ZnO:Be (P6₃mc) with [Be] = 5.9×10²⁰ cm⁻³ (1.39% of Zn sites), neutral impurities periodically arranged on sites of 3m symmetry, cell dimensions from r2SCAN for the undoped crystal by r2SCAN meta-GGA (remark: not checked against measurements) → average first-shell distance around beryllium 1.705 Å, d$_{min}$(Be–NN) 1.694 Å, maximum nearest-neighbour distance of Be 1.709 Å, displacement Δr of Be relative to the host lattice site 0.02 Å, mean NN distance d$_{NN}$ of the replaced atom (undoped host) 1.973 Å